PBEsol run on ZrHfMg [P21/m], (2+2) SL finished: formation enthalpy = 0.04 eV per atom
r2SCAN run on L10 PtCo [P4/mmm] (remark: doubtful: it includes the strain energy of another functional's geometry) finished: formation enthalpy = -0.14 eV per atom
PBEsol run on Zn4RhCoMn2 [P4/mmm], (2+2) SL finished: formation enthalpy = -0.08 eV per atom
PBEsol run on AuAgTi2 [Pmm2], (1+1) SL finished: formation enthalpy = -0.20 eV per atom
r2SCAN-L run on Y2Ag2SiGe [P-3m1], 2 + 2 superlattice (remark: doubtful: it includes the strain energy of another functional's geometry) finished: formation enthalpy = -0.54 eV per atom
PBEsol run on Ni3RuFeCa [P6/mmm], (1+1) SL finished: formation enthalpy = 0.08 eV per atom
optB88-vdW run on Pb3Ir2 [P-3m1] finished: formation enthalpy = 0.49 eV per atom
PBEsol run on AuCuNiSr [Pm], (1+1) SL finished: formation enthalpy = -0.19 eV per atom
MACE-MPA-0 (machine-learned potential) run on NbIr3 [P63/mmc] finished: formation enthalpy = -0.56 eV per atom
r2SCAN run on Cu2CeLaSi2 [P-6m2], (2+2) SL (remark: doubtful: it includes the strain energy of another functional's geometry) finished: formation enthalpy = -0.63 eV per atom
RPA@PBEsol run on FePdNi2 [P4/mmm] (remark: doubtful: it includes the strain energy of another functional's geometry) finished: formation enthalpy = -0.12 eV per atom
r2SCAN run on LaTaO4 [P2/c] finished: formation enthalpy = -3.56 eV per atom
r2SCAN run on Hf3Zr3GeBi2 [P-6], (1+1) SL finished: formation enthalpy = -0.34 eV per atom
MS2 run on BaLiCuO2 [Imma], 1 + 1 superlattice (remark: doubtful: it includes the strain energy of another functional's geometry) finished: formation enthalpy = -1.74 eV per atom
AM05 run on CrTi2 [I4/mmm] (remark: doubtful: it includes the strain energy of another functional's geometry) finished: formation enthalpy = 0.07 eV per atom
PBEsol run on CuCaSb [F-43m] finished: formation enthalpy = -0.63 eV per atom
r2SCAN run on Sc6Ru4FeCo [P4/mmm], 2 + 2 superlattice (remark: doubtful: it includes the strain energy of another functional's geometry) finished: formation enthalpy = -0.42 eV per atom
r2SCAN run on Ti4Sn2CP [P-3m1], 1 + 1 superlattice finished: formation enthalpy = -0.80 eV per atom
PET-OMat-S (machine-learned potential) run on Mg2GeSiN4 [I-4] finished: formation enthalpy = -0.90 eV per atom
PBEsol run on TiZrGe2O8 [P2/c], (2+2) SL finished: formation enthalpy = -2.48 eV per atom
r2SCAN run on AgPtIr2W2Mo2 [Pmm2], (1+1) SL finished: formation enthalpy = -0.07 eV per atom
optB88-vdW run on GaPdNiSrSi [P4/nmm], (1+1) SL (remark: doubtful: it includes the strain energy of another functional's geometry) finished: formation enthalpy = -0.66 eV per atom
r2SCAN run on SmLiSe2 [R-3m] finished: formation enthalpy = -1.80 eV per atom
MACE-MPA-0+D3(BJ) (machine-learned potential) run on Cu2O3 [Fdd2] finished: formation enthalpy = -0.54 eV per atom